| Formula | Symmetry | Method | Long-wavelength refractive index | Electronic contribution to the dielectric constant | Refractive index n (λ = 589 nm) | Long-wavelength Δn | Birefringence value (Δn) at λ = 589 nm | Direct-transition absorption onset at α = 1 × 10⁴ cm⁻¹ [eV] |
|---|---|---|---|---|---|---|---|---|
| LiAcZr2N4 | Cmcm, no. 63 | r2SCAN shifted to the HSE06 gap | 2.89 | 8.36 | 3.26 | 0.178 | 0.597 | 1.54 |
| Li2TlGaO4 | I-42m | r2SCAN shifted to the HSE06 gap | 1.99 | 3.95 | 2.11 | 0.039 | 0.025 | 2.63 |